formula  space group  case  theory  remark  result
hydroxylated monoclinic HfO₂(1̄11) surface (2.3 terminal OH/nm², 2.3 bridging OH/nm²)  -  I atom (in HfI2; bonded to Hf, and to Hf of the surface; accepting an H bond from O) of the adsorbed product of the step O-H* + O-HfI3* → (O)2HfI2* + HI (earlier: HfI4 binds at O-H and loses I as HI), θ = 0.76 nm⁻²  r2SCAN on r2SCAN+rVV10 geometries  the product may have lower forms  I Bader charge (ground state) -0.62 e; final-state Bader charge of I, including the core-hole charge 0.08 e; adsorbate's uptake of Bader electrons in response to core ionisation (overstates the charge transfer) 0.24
monoclinic gallium oxide  -  oxygen vacancies, 3-fold O site (2 Ga_oct neighbors), q = 0  r2SCAN  a lower structure may have been missed; this charge state may not be the stable one  distance of the nearest gallium neighbor from the vacancy center 1.48 angstrom; Ga-to-vacancy distance d(Ga–vac) for the 2nd–3rd closest Ga atoms 1.97 angstrom
RuSi(110) (CsCl type, Ru/Si-terminated): cyclo[CH₂CH₂CH₂CH₂CH₂]* → cyclo[CH₂CH₂CH₂CH₂CH]* + H*  -  -  harmonic transition-state theory on optB88-vdW//rev-vdW-DF2  the same calculation in rev-vdW-DF2 missed its lab check on barriers  log10 of the forward rate coefficient in s⁻¹ at 200 °C 1.3; log10 of the forward rate coefficient in s⁻¹ at 300 °C 3.3; log10 of the forward rate coefficient in s⁻¹ at 400 °C 4.7; lg(k_rev/s⁻¹) at 300 °C, site-normalised, unit coverages 7.6; log10 γ at 300 °C, γ = reaction probability per gas-surface collision -7.7
amorphous InZnO_x (In/Zn = 5/1)  -  In atom (bonded to 6 O; 3.91 Å from the defect) (the lower in coupling of 2 such) at an O vacancy holding two H (charge 0; as two H on metals; the missing O was bonded to 4 In and 1 Zn; nearest metals Zn at 1.7 Å, In at 2.4 Å, In at 2.6 Å, In at 2.7 Å and In at 2.7 Å)  r2SCAN  such values missed their lab check, which had only other elements; a learned potential made the glass  ¹¹⁵In quadrupole coupling C_Q (eQV_zz/h) -237 MHz; asymmetry parameter of the nuclear quadrupole interaction 0.52
clean Cu(111) vs. SiOCH modelled as methylated a-SiO₂ with 2.8 Si-CH₃/nm² and 1.4 OH/nm²  -  initial uptake of triethylaluminium after the inhibitor (dimethylamino)trimethylsilane (100 Pa; a full layer wherever it stays), p_precursor = 10 Pa  transition-state theory on rev-vdW-DF2//r2SCAN+rVV10 (no better than guessing on published processes)  this method missed its lab check on sticking probabilities; first steps on ideal surfaces, not a film's selectivity; one patch of a glass that a learned potential made; the limits are for a further step that takes 1 s or no time; the slab may have a lower form; this approach missed its lab check on selectivity; uptake on Cu(111) may be too high  lower limit of log10 r_uptake(Cu(111)) − log10 r_uptake(SiOCH) at 150 °C 10.7; lower limit of log10 r_uptake(Cu(111)) − log10 r_uptake(SiOCH) at 250 °C 8.9; lower limit of log10 r_uptake(Cu(111)) − log10 r_uptake(SiOCH) at 350 °C 7.7; log10(uptake rate on Cu(111) / uptake rate on SiOCH) at 150 °C, upper limit 13.6; log10(uptake rate on Cu(111) / uptake rate on SiOCH) at 250 °C, upper limit 12.3; log10(uptake rate on Cu(111) / uptake rate on SiOCH) at 350 °C, upper limit 11.3
aqueous complex formation ([Hf(OH)₂(H₂O)₆]^2+ + C₃H₄O₄ = [Hf(C₃H₂O₄)(H₂O)₆]^2+ + 2 H₂O)  -  ligand, in any protonation state: malonate  ωB97M-V/C-PCM//B3LYP-D4 with no outer waters  not checked against measurements, and ωB97M-V/SMD's mean absolute error on binding constants is 8.1 log units  base-10 logarithm of the equilibrium constant at 25 °C 2.3
layered hexagonal GaN (layers constrained to be planar) with 16.7% of all cations replaced by Sc, exclusively in alternate basal planes  -  supercell of Ga₄₀Sc₈N₄₈, σij = 0 for all components  r2SCAN  the same calculation in HSE06 missed its lab check  theoretical electronic band gap (counting any defect levels) 1.62 eV
wurtzite ZnO(101̄0) (initially clean) at a coverage of 0.7 HF/nm²  -  periodic surface cell, 1.34 nm² in area  r2SCAN+rVV10  from a provisional projection  ⟨ICOHP⟩ of intact Zn–O back bonds, before modification, surface Zn sites taking up 1 added F -2.41 eV; avg. ICOHP (Zn–O back bonds, intact), after modification, surface Zn bound to 1 added F -1.95 eV
substitutional Hf on the Mo site next to S vacancy in freestanding 2H-MoS₂ monolayer  -  -  rev-vdW-DF2  a lower bound, as the guest's own compounds aren't counted; not checked against measurements  E_f(q = 0), Mo-rich, μ_Hf = μ(hcp Hf) 1.16 eV; E_f(q = 0), S-rich, μ_Hf = μ(hcp Hf) -0.17 eV
gas-phase dissociative ionization e⁻ + GeMeF3 → GeMeF2 + F⁺ + 2 e⁻  -  -  CCSD(T)//ωB97X-D3(BJ)  not checked against measurements  minimum energy thermochemically required for the reaction at 0 K 22.98 eV
cubic Ag (silver)  Fm3̄m  ISF lying in the (111) plane  PBEsol on r2SCAN geometries  -  planar fault energy 25.1 mJ/m²
a-InGaZnO₄ at a low density of 4.75 g/cm³  -  Ga atom (bonded to 4 O; 3.42 Å from the defect) at an O vacancy (charge 0; the missing O was bonded to 2 In and 1 Ga; nearest metals Ga at 1.9 Å, In at 1.9 Å, In at 2.4 Å, Zn at 3.3 Å and Zn at 3.4 Å)  r2SCAN  such values missed their lab check; a learned potential made the glass; the structure isn't a minimum in HSE06; the sign means little, as η is near 1  ⁷¹Ga C_Q 11.9 MHz; asymmetry parameter of the nuclear quadrupole interaction 1
cubic GaAs (gallium arsenide)  F4̄3m  Zr replacing Ga at the coherent twin interface with (111) twin plane, ortho-twin, in the +1 charge state  r2SCAN (VASP)  -  QTAIM charge of Zr in the site adjacent to the fault plane 1.7 e; closest zirconium–arsenic contact at the position nearest the plane of the fault 2.584 angstrom; distance of the Zr atom from its nominal position when occupying the site nearest the fault plane 0.02 angstrom; Bader charge on Zr in the bulk-like region far from the fault 1.7 e; d_min(Zr–As) far from the fault 2.593 angstrom; Zr off-site displacement (far from the fault plane) 0.01 angstrom
Ru₄₅Ta₃₀C₂₅ with an amorphous structure  -  melted and then quenched  PBEsol  a learned potential made the glass  shortest C–C distance 2.58 angstrom; d_min(C–Ta) 2.03 angstrom; d_min(C–Ru) 1.94 angstrom; shortest Ta–Ta distance 2.71 angstrom; d_min(Ta–Ru) 2.44 angstrom; shortest Ru–Ru distance 2.40 angstrom
InP:Mg (F-43m, N_Mg = 7.3×10²⁰ cm⁻³, 3.7% of In sites)  -  regular array of uncharged dopant atoms, r2SCAN+rVV10-optimized cell of the undoped host, spin-orbit effects omitted  LAK on r2SCAN geometries  the same calculation in HSE06 missed its lab check  increase in the optical absorption threshold energy 0.377 eV; hole effective mass from the plasma frequency 0.580 m_e; unscreened free-carrier plasma energy 1.31 eV
clean W(110) surface  -  reaction MoCp2H2 → MoH(C5H5)2* + H* (MoCp2H2 = bis(cyclopentadienyl)dihydridomolybdenum) at a full inhibitor layer of (dimethylamino)trimethylsilane (bound by SiMe3(NMe2) → SiC5H14N* + ½ H2; 2.0 per nm²), cell footprint 1.48 nm², gas pressure set to 10 Pa  transition-state theory on rev-vdW-DF2//r2SCAN+rVV10  not checked against measurements; from a constrained structure, not a true saddle; the inhibitors move aside, over an unknown barrier; the top may be a constrained point on the way into the layer; with estimated vibrations  Arrhenius Ea of the reaction from the adsorbed state at 250 °C 1.12 eV; decadic logarithm of the rate coefficient in s⁻¹ for reaction out of the adsorbed state at 250 °C 1.3; log10 of the reverse rate constant in s⁻¹ at 250 °C 0.4; lg of the reactive collision probability at the surface at 250 °C -11.4
clean Si(001)-(2×1) terraces separated by rebonded SB steps  -  reaction SiHCl3(g) → SiCl3* + H* (dissociative adsorption) at two neighbouring rebonded atoms at a step's foot (bare Si and bare Si), slab model with a 4.73 nm² lateral cell  transition-state theory on HSE06-D3(BJ)//r2SCAN+rVV10  r2SCAN+rVV10 missed its lab check on barriers; a structure isn't fully relaxed; the steps were kept buckled, though a level form with spins is lower in some methods  log₁₀ of the first-order rate constant for reaction from the adsorbed state, in s⁻¹, at 1000 °C 11.7
clean Ru(0001) surface  -  reaction BuCHCH2 → C6H11* + H* (by C-H scission; BuCHCH2 = 1-hexene), 1.01 nm² of surface per supercell  rev-vdW-DF2//r2SCAN+rVV10  not checked against measurements  ΔE, separated reactants → adsorbed products -2.10 eV
H/GaN(0001̄)  -  reaction Al(CH3)3(g) + H* → Al(CH3)2* + CH4(g) (exchange with a surface group; the molecule's C atom bonds to the surface group's H atom, and the rest of the molecule stays on the surface) at a surface N atom, 0.75 ML H coverage, 1.05 nm² surface cell  HSE06-D3(BJ)//r2SCAN+rVV10  not checked against measurements  binding energy before reaction (negative if bound) -2.50 eV; energy change on going from the separated reactants to the separated products -1.81 eV; reaction energy to the adsorbed product state, referenced to the separated reactants, before desorption -2.05 eV; desorption energy of the gas-phase product 0.24 eV
In-Ga-Zn oxide (amorphous, 10:1:1 metal atomic ratio)  -  Zn atom (bonded to 4 O; 1.94 Å from the defect) at an O vacancy (charge +2; the missing O was bonded to 2 In, 1 Ga and 1 Zn; nearest metals Zn at 1.9 Å, In at 2.3 Å, In at 2.5 Å, Ga at 2.5 Å and Ga at 3.6 Å)  r2SCAN  such values missed their lab check; a learned potential made the glass  ⁶⁷Zn NQCC (C_Q) 26.2 MHz; asymmetry parameter of the nuclear quadrupole interaction 0.18
wurtzite GaN doped with 8.33% Y on the cation sites  -  film orientation (0001), +2% biaxial strain, Ga₄₄Y₄N₄₈ simulation cell, one quasi-random structure  LDA  the same calculation in r2SCAN+rVV10 missed its lab check  ε∞ (E ⊥ c) 6.07; high-frequency relative permittivity ε∞ along c 6.10
iPr-dad adsorbed on Co/Si-terminated CoSi(100) precovered with 15.4 Si per nm²  -  1.56 nm² cell, iPr-dad: 1,4-diisopropyl-1,4-diazabutadiene  rev-vdW-DF2  the surface itself rearranges; an adsorbed state may be short-lived; the layer is metastable  minimum adsorbate–surface N–Si distance 1.74 angstrom; minimum adsorbate–surface C–Si distance 1.91 angstrom; longest carbon-carbon bond length in the adsorbate 1.57 angstrom; longest carbon-nitrogen bond length in the adsorbate 1.47 angstrom
gas-phase reaction CoCp(CO)2 + Si(OH)4 → Co(OSi(OH)3)(CO)2 + CpH  -  second reactant: a molecular model of a silanol, in a model with no Si-H; surface modeled: silica  PBE0-D3(BJ)//ωB97X-D3(BJ)  not checked against measurements; part of the path wasn't followed, so the barrier may be higher  H(TS) − H(separated reactants) at 298 K on the singlet (S = 0) surface 131.5 kJ/mol
S at the coincidence boundary between Rh (111) and hexagonal wurtzite AlN (0001̄) terminated by N  -  solute coverage 1 atom per 0.75 nm², 4:3 coincidence cell, 30° rotation, AlN strained -0.1% and -0.1%  RPBE  the same calculation in r2SCAN missed its lab check; an idealized interface, with no sites tried inside the AlN  Δ(2γ_int) per solute atom in the Rice-Wang model, solute on the Rh fracture surface (negative = embrittling) -1.67 eV